Crystal & Symmetry & System & Method & Remark & Result \\
\hline
Y2TiNbSi2 & P-4m2, #115 & - & PET-OMat-S (machine-learned potential) & without LO-TO splitting & highest-frequency Γ mode without LO–TO splitting 292 1/cm \\
PtS2Cl2 & C2/m, #12 & uniaxial strain ε = +1.6% along [010] & vdW-DF3-opt2 & - & E_strained − E_unstrained 1.531 meV/atom; axial stress under uniaxial loading (tensile positive) 1.611 GPa \\
BaMnGe & P4/nmm, #129 & -2% isotropic strain within the (100) plane & r²SCAN & doubtful: this method may have relaxed the cell to another structure than the given one; without LO-TO splitting & highest-frequency Γ mode without LO–TO splitting 215 1/cm \\
TlInZnSiTe4 & I222, #23 & - & SCAN & doubtful: it includes the strain energy of another functional's geometry & formation energy per atom -0.2 eV/atom \\
Sr2Nb2S7 & Cmc21, #36 & - & HSE06 & - & theoretical bandgap energy 0.9 eV \\
Ga3AlPAs3 & R3m, #160 & -2.4% isotropic strain within the (11-20) plane & HSE06 & - & out-of-plane strain ε⊥ for the (11-20) orientation 1.432 % \\
alpha-YSF & P4/nmm, #129 & - & HSE06 & - & theoretical bandgap energy 2.2 eV \\
InGa5Al2O12 & P1, #1 & - & PBEsol & - & static relative permittivity 15 \\